- MgNi2O3(O2) (Cmcm): r²SCAN, with independent particles film extinction coefficient at 193 nm 0.44, film refractive index at 193 nm 1.42, thickness needed to block 193 nm light to OD 3 242 nm
- V4Zn5 (I4/mmm): r²SCAN, with independent particles film extinction coefficient at 193 nm 2.62, film refractive index at 193 nm 1.25